Crystal & Case & Functional & Remark & Result \\
\hline
intermediate in the aqueous oxidation of the Si-H bond of SiH(SiH3)F-H (a cluster model of silicon) by peracetic acid & 3 further explicit waters, etchant at 1 mol/L, multistep oxidation; at this point: adduct & ωB97M-V/SMD//B3LYP-D4 & - & Wiberg bond index of the Si–H bond to the leaving group 0.90; charge of the central Si in Knizia's intrinsic atomic orbital scheme 0.92 e; IAO charge on the leaving H -0.19 e; WBI(Si–O, new bond) 0.37 \\
third transition state in the aqueous oxidation of the Si-H bond of SiH(NH2)2-H (a cluster model of hydrogen-rich nitride or polysilazane) by HO2⁻ & 3 further explicit waters, etchant at 1 mol/L, multistep oxidation; at this point: Si-O forms and 2 H transfers & ωB97M-V/SMD//B3LYP-D4 & - & Wiberg bond index of the Si–H bond to the leaving group 0.84; charge of the central Si in Knizia's intrinsic atomic orbital scheme 1.26 e; IAO charge on the leaving H -0.23 e; Si-O WBO (bond being formed) 0.10 \\
first transition state in the aqueous oxidation of the Si-H bond of Si(SiH3)F2-H (a cluster model of silicon) by H2O2 with NH3 & 3 further explicit waters, etchant at 1 mol/L, its parts already together, multistep oxidation; at this point: Si-O forms and H transfer & ωB97M-V/SMD//B3LYP-D4 & - & Wiberg bond index of the Si–H bond to the leaving group 0.87; charge of the central Si in Knizia's intrinsic atomic orbital scheme 1.28 e; IAO charge on the leaving H -0.18 e; Si-O WBO (bond being formed) 0.20 \\
fourth intermediate in the aqueous cleavage of the Si-H bond of SiF3-H by HF2⁻ with NH4⁺ & 3 further explicit waters, etchant at 1 mol/L, its parts already together, associative path; at this point: adduct & ωB97M-V/SMD//B3LYP-D4 & - & Wiberg bond index of the Si–H bond to the leaving group 0.78; charge of the central Si in Knizia's intrinsic atomic orbital scheme 1.75 e; IAO charge on the leaving H -0.32 e \\
second transition state in the aqueous oxidation of the Si-H bond of Si(OH)-H on an edge of a ten-atom cage cut from silicon and capped with H, as on a (100) face (a cluster model of silicon) by H2O2 with HCl & 3 further explicit waters, etchant at 1 mol/L, its parts already together, multistep oxidation; at this point: H transfer & ωB97M-V/SMD//B3LYP-D4 & - & Wiberg bond index of the Si–H bond to the leaving group 0.92; charge of the central Si in Knizia's intrinsic atomic orbital scheme 0.64 e; IAO charge on the leaving H -0.13 e \\
second transition state in the aqueous cleavage of the Si-H bond of SiH2(GeH3)-H (a cluster model of SiGe) by F⁻ with NH4⁺ & 3 further explicit waters, etchant at 1 mol/L, its parts already together, associative path; at this point: Si-H breaks and H transfer & ωB97M-V/SMD//B3LYP-D4 & - & Wiberg bond index of the Si–H bond to the leaving group 0.27; charge of the central Si in Knizia's intrinsic atomic orbital scheme 0.81 e; IAO charge on the leaving H -0.23 e \\
first transition state in the aqueous oxidation of the Si-H bond of SiH(OH)2-H by peracetic acid & 3 further explicit waters, etchant at 1 mol/L, multistep oxidation; at this point: Si-O forms and 3 H transfers & ωB97M-V/SMD//B3LYP-D4 & - & Wiberg bond index of the Si–H bond to the leaving group 0.84; charge of the central Si in Knizia's intrinsic atomic orbital scheme 1.36 e; IAO charge on the leaving H -0.24 e; Si-O WBO (bond being formed) 0.39 \\
transition state in the aqueous oxidation of the Si-H bond of Si-H on the dimer of a nine-atom cage cut from Si(100) and capped with H (a cluster model of silicon) by H2SO5 & 3 further explicit waters, etchant at 1 mol/L, its parts already together, one-step oxidation; at this point: Si-O forms, H-O forms, Si-H breaks, O-O breaks and H transfer & ωB97M-V/SMD//B3LYP-D4 & probably too high, as this functional overestimates saddles with a long O-O bond & Wiberg bond index of the Si–H bond to the leaving group 0.66; charge of the central Si in Knizia's intrinsic atomic orbital scheme 0.07 e; IAO charge on the leaving H 0.02 e; Si-O WBO (bond being formed) 0.10 \\
intermediate in the aqueous cleavage of the Si-H bond of SiH(OH)2-H by water & 3 further explicit waters, in pure water, associative path; at this point: adduct & ωB97M-V/SMD//B3LYP-D4 & - & Wiberg bond index of the Si–H bond to the leaving group 0.74; charge of the central Si in Knizia's intrinsic atomic orbital scheme 1.38 e; IAO charge on the leaving H -0.31 e \\
the second transition state in the aqueous cleavage of the Si-H bond of Si(OSiH3)2(SiH3)-H (a cluster model of silicon's native oxide) by water (helped by H3PO4) & 3 further explicit waters, etchant at 1 mol/L, associative path; at this point: Si-H breaks and H transfer & ωB97M-V/SMD//B3LYP-D4 & - & Wiberg bond index of the Si–H bond to the leaving group 0.39; charge of the central Si in Knizia's intrinsic atomic orbital scheme 1.36 e; IAO charge on the leaving H -0.30 e \\
transition state in the aqueous cleavage of the Si-H bond of SiH-H on an edge of a ten-atom cage cut from silicon and capped with H, as on a (100) face (a cluster model of silicon) by HF with H3O⁺ & 3 further explicit waters, etchant at 1 mol/L, its parts already together, direct path with no adduct; at this point: Si-F forms, Si-H breaks and 3 H transfers & ωB97M-V/SMD//B3LYP-D4 & - & Wiberg bond index of the Si–H bond to the leaving group 0.45; charge of the central Si in Knizia's intrinsic atomic orbital scheme 0.54 e; IAO charge on the leaving H -0.26 e; Si-F WBO (bond being formed) 0.34 \\
first transition state in the aqueous cleavage of the Si-H bond of Si(CH3)3-H (a cluster model of hydrogen-rich SiC or SiCO) by F⁻ & 3 further explicit waters, etchant at 1 mol/L, associative path; at this point: Si-F forms & ωB97M-V/SMD//B3LYP-D4 & - & Wiberg bond index of the Si–H bond to the leaving group 0.72; charge of the central Si in Knizia's intrinsic atomic orbital scheme 1.27 e; IAO charge on the leaving H -0.32 e; Si-F WBO (bond being formed) 0.20 \\